Simulation summary

1. Mg3MnAu6 (space group P21/m): DFT-r2SCAN nearest neighbours (Mn–Au) 2.72 Å, nearest neighbours (Mg–Au) 2.74 Å, nearest neighbours (Au–Au) 2.85 Å
2. BaFeO3 (space group P63/mmc): r2SCAN+U nearest neighbours (Fe–O) 1.95 Å, nearest neighbours (Ba–O) 2.84 Å
3. Br8CsLaZn2 (space group R-3): r2SCAN+rVV10 nearest neighbours (Zn–Br) 2.32 Å, nearest neighbours (La–Br) 2.95 Å, nearest neighbours (Cs–Br) 3.87 Å
4. CrPSe2S2 (space group C2/m): r2SCAN+rVV10 nearest neighbours (P–S) 2.03 Å, nearest neighbours (P–Se) 2.24 Å, nearest neighbours (Cr–S) 2.40 Å
5. Cl2CsNaO8 (space group R-3m): DFT-r2SCAN nearest neighbours (Cl–O) 1.44 Å, nearest neighbours (Na–O) 2.51 Å, nearest neighbours (Cs–O) 3.22 Å
6. Cl8CsGa2In (space group P-3): r2SCAN+rVV10 nearest neighbours (Ga–Cl) 2.18 Å, nearest neighbours (In–Cl) 3.15 Å, nearest neighbours (Cs–Cl) 3.73 Å
7. As3BaNi4 (space group P4/mmm): DFT-r2SCAN nearest neighbours (Ni–As) 2.33 Å, nearest neighbours (Ba–As) 3.39 Å
8. Cu2O6TeZn (space group C2/c): DFT-r2SCAN nearest neighbours (Cu–O) 1.89 Å, nearest neighbours (Te–O) 1.91 Å, nearest neighbours (Zn–O) 1.93 Å
9. MnNi4Pt7 (space group P-1): DFT-r2SCAN nearest neighbours (Ni–Pt) 2.61 Å, nearest neighbours (Pt–Pt) 2.63 Å, nearest neighbours (Mn–Pt) 2.67 Å
10. Si3VW4 (space group I4/mcm): DFT-r2SCAN nearest neighbours (Si–Si) 2.41 Å, nearest neighbours (V–V) 2.41 Å, nearest neighbours (V–Si) 2.52 Å, nearest neighbours (W–Si) 2.55 Å
11. Pt2RhSc (space group P4/mmm): DFT-r2SCAN nearest neighbours (Pt–Pt) 2.78 Å, nearest neighbours (Sc–Rh) 2.78 Å
12. Ag3Fe(CN)6 (space group P-31m): DFT-r2SCAN nearest neighbours (C–N) 1.16 Å, nearest neighbours (Fe–C) 1.90 Å, nearest neighbours (Ag–N) 2.03 Å